Simulation summary

Calculations on an O atom (neighbours In at 2.09 Å (which has 5 O), In at 2.10 Å (5 O), In at 2.14 Å (5 O); 2.63 Å from the defect) at an O vacancy (charge +2; the missing O was bonded to 2 In and 2 Zn; nearest metals Zn at 2.2 Å, In at 2.4 Å, In at 2.4 Å, Ga at 3.0 Å and Zn at 3.5 Å) in amorphous InGaZnO4 (1 eV broadening, energy scale calibrated to ZnO's measured peak) with LAK with a full core hole on r2SCAN geometries (remark: not checked against measurements; a learned potential made the glass; includes a lasting rearrangement of the glass) yield a maximum cross-section σ_max of the 1st of 4 O K-edge absorption peaks of 0.90 Mb, an O K-edge XANES peak height (absolute cross section, 2nd of 4 peaks) of 0.58 Mb, a σ_abs at the 3rd of 4 O K-edge peaks of 0.60 Mb and a maximum cross-section of the 4th of 4 peaks in the O K-edge absorption spectrum of 0.50 Mb.